{"formula": "hexagonal SnV3C2", "sg": "P6_3/mmc", "xc": "DFT-HSE06", "bulk modulus [GPa]": 203}
{"formula": "orthorhombic FeMn2Ge3", "sg": "Cmmm", "xc": "HSE12", "D(E) averaged from about 0.4 eV below to about 0.4 eV above E_F [states/eV per atom]": 0.314, "degree of spin polarisation around E_F [%]": 4.07, "largest local magnetic moment (spin contribution) [μ_B]": 3.648}
{"formula": "rhombohedral YGa3N4", "sg": "R3m", "xc": "AM05", "mean atomic volume [Å3/atom]": 12.8}
{"formula": "hexagonal Rh3LuB2", "sg": "P6/mmm", "xc": "DFT-HSE06", "D(E) averaged from about 0.2 eV below to about 0.2 eV above E_F [states/eV per atom]": 0.353}
{"formula": "monoclinic InTl2Cs3O6", "sg": "C2/m", "xc": "DFT-HSE06", "calculated lowest direct bandgap [eV]": 2.559}
{"formula": "PdNi2Ga", "sg": "P4/mmm", "xc": "DFT-HSE06", "remark": "doubtful: it relaxed to a cell whose proportions differ from the given one's by over 8%", "mean atomic volume [Å3/atom]": 12.9}
{"formula": "rhombohedral niobium ditelluride", "sg": "R3m", "xc": "PBEsol+DMFT", "largest paramagnetic-state d-shell local moment at long times [μ_B]": 0.309, "largest instantaneous d-electron local moment [μ_B]": 1.761, "mass enhancement m*/m": 1.193}
{"formula": "rhombohedral Bi3PtCa2", "sg": "R32", "xc": "DFT-PBEsol", "heat of formation [eV per atom]": -0.45}
{"formula": "monoclinic CdZn3SSe2Te", "sg": "Pm", "xc": "DFT-PBEsol", "orientationally averaged effective hole mass (harmonic average) [m₀]": 0.181, "Hill shear modulus [GPa]": 23.40, "Young's modulus (Voigt–Reuss–Hill average) [GPa]": 61.88, "maximum zone-centre vibrational frequency of the computational cell [cm-1]": 271.7, "mixing energy relative to Cd4SSe2Te and Zn4SSe2Te in the Amm2 structure [meV atom⁻¹]": 17.05, "ν_VRH": 0.323}
{"formula": "Ca2HgZnSe4", "sg": "R3m", "xc": "vdW-DF2", "conduction-band effective mass [m₀]": 0.09}
{"formula": "orthorhombic Al4GaIn3La2", "sg": "Amm2", "xc": "DFT-r2SCAN", "D(E) averaged from about 0.4 eV below to about 0.4 eV above E_F [states/eV per atom]": 0.456, "maximum zone-centre vibrational frequency of the computational cell [cm-1]": 282.2, "mixing energy relative to LaGa2Al2 and LaIn2Al2 in the I4/mmm structure [meV atom⁻¹]": -0.937}
{"formula": "Cs2Al2As2S", "sg": "C2/m", "xc": "DFT (LDA)", "conduction-band effective mass [m₀]": 0.30}